First-principles data

* Bi2Sc6SbS3 [C2/m], +0.8% uniaxial deformation along [010]: r²SCAN lattice constant a 6.740 Å, lattice constant b 11.78 Å, lattice constant c 6.968 Å, density 5.746 g/cm³, mean distance to the nearest neighbour 2.719 Å, shortest distance from Sb to its first shell of neighbours 2.911 Å
* MgLi2C2O6 [R-3m]: PBEsol0 theoretical smallest direct gap 5.976 eV
* BaSi [Imma]: SCAN density of states within about 0.2 eV of the Fermi level 0.314 states/eV per atom, mean Fermi velocity 5.570 10⁵ m/s
* Pd2Al [I4/mmm]: GGA-PBEsol lowest optical phonon at the zone centre (negative if imaginary) 121.8 cm⁻¹
* InRuMg2 [P63/mmc]: r²SCAN density of states within about 0.2 eV of the Fermi level 0.518 states/eV per atom
* ordered Ga0.2In0.8P0.4As0.6 [Imm2], under biaxial strain of +3% in the (001) plane, other dimensions fixed: HISS theoretical band gap 0.91 eV
* BaPt3Ga2 [P6/mmm]: GGA-PBEsol shear modulus (Hill average) 62.66 GPa, Young's modulus (Hill average) 163.0 GPa, elastic constant C11 217.2 GPa, elastic constant C12 79.63 GPa, elastic constant C13 95.84 GPa, elastic constant C33 258.4 GPa
* FeTi4S4 [I4/m]: PET-OMat-S (machine-learned potential) elastic Debye temperature 500.5 K